First-principles data

formula & symmetry & case & theory & result \\
\hline
Zn$_2$AgY$_5$ & Fmmm, #69 & Cd replacing Zn, 1 in 8 & HSE06 hybrid DFT & density of states within about 0.4 eV of the Fermi level 0.830 states/eV per atom \\
SnCuCa & P$\bar{6}$2m, #189 & - & r2SCAN meta-GGA & density of states within about 0.2 eV of the Fermi level 0.400 states/eV per atom \\